Task: estimate the r2SCAN meta-GGA result for interstitial H at the Σ5 (210)[001] symmetric tilt grain boundary in rock-salt TiN (most stable interstitial site, one solute atom per 0.80 nm²) (remark: not checked against measurements).
Answer: ΔE for moving the solute from an interstitial site in bulk TiN to the segregation site (negative = downhill) -2.80 eV